First-principles data

SevenNet-l3i5 (machine-learned potential) run on Al2GeS (space group I-42d) (remark: without LO-TO splitting) finished: highest optical phonon frequency at Γ = 322 cm^-1
r²SCAN run on Rb2AsBr5 (space group I4mm) (remark: without LO-TO splitting) finished: highest optical phonon frequency at Γ = 280 cm^-1
r²SCAN run on Cu-Sn compound CuSn2 (space group Fm-3m) (remark: without LO-TO splitting) finished: highest optical phonon frequency at Γ = 128 cm^-1
r²SCAN run on Zn2GeSiN4 (space group I-4) (remark: without LO-TO splitting) finished: highest optical phonon frequency at Γ = 835 cm^-1
HSE06 run on MgSr2BaSi2O8 (space group P-3m1) (remark: without LO-TO splitting) finished: highest optical phonon frequency at Γ = 1021 cm^-1
HSE06 run on Be3CdTe4 (beryllium cadmium telluride) (space group P-43m), cell parameters taken from Be3ZnTe4 (remark: without LO-TO splitting) finished: highest optical phonon frequency at Γ = 512 cm^-1
r²SCAN run on Co4ZrTaSi4 (cobalt zirconium tantalum silicide) (space group Cmmm), biaxial ε_∥ = +0.8%, (001) plane (remark: without LO-TO splitting) finished: highest optical phonon frequency at Γ = 534 cm^-1
PET-OMAD-S (machine-learned potential) run on In4GaSb5 (indium gallium antimonide) (space group Imm2), +2.4% (001) biaxial strain, out-of-plane dimension fixed (remark: without LO-TO splitting) finished: highest optical phonon frequency at Γ = 183 cm^-1
rVV10 run on I2Br (space group C2), +2% uniaxial strain parallel to [010] (remark: without LO-TO splitting) finished: highest optical phonon frequency at Γ = 158 cm^-1
LDA run on W-Ru-Zn compound WRu2Zn (space group Fm-3m), pressurized to 10 GPa (remark: without LO-TO splitting) finished: highest optical phonon frequency at Γ = 263 cm^-1
PBEsol run on Ba2AlTaO6 (barium aluminum tantalum oxide) (space group Fm-3m) (remark: without LO-TO splitting) finished: highest optical phonon frequency at Γ = 780 cm^-1
MACE-MPA-0 (machine-learned potential) run on RuPtGaGe (ruthenium platinum gallium germanide) (space group F-43m) (remark: without LO-TO splitting) finished: highest optical phonon frequency at Γ = 174 cm^-1
HSE06 run on AgCuSrGeS3Se (space group P1) (remark: without LO-TO splitting) finished: highest optical phonon frequency at Γ = 403 cm^-1
r2SCAN+D4 run on MgH2CdO2Cl2 (space group P3m1) (remark: without LO-TO splitting) finished: highest optical phonon frequency at Γ = 3737 cm^-1
PBEsol run on Sr-La-Co compound SrLaCo (space group Cmcm) (remark: without LO-TO splitting) finished: highest optical phonon frequency at Γ = 183 cm^-1
r²SCAN run on SrCdAg5 (space group I-4m2) (remark: without LO-TO splitting) finished: highest optical phonon frequency at Γ = 182 cm^-1